Calculated properties

## gaseous Si(GeH3)F3, name: trifluoro(germyl)silane
binary-encounter-Bethe (BEB) theory on G0W0 levels//ωB97X-D3(BJ) results
remark: not checked against measurements
ionization rate constant K$_{iz}$ for Maxwellian electrons at T$_e$ = 2 eV: 9e-17 m³/s
ionization rate constant K$_{iz}$ for Maxwellian electrons at T$_e$ = 3 eV: 1e-15 m³/s
ionization rate constant K$_{iz}$ for Maxwellian electrons at T$_e$ = 5 eV: 8.9e-15 m³/s
ionization rate constant K$_{iz}$ for Maxwellian electrons at T$_e$ = 10 eV: 5.6e-14 m³/s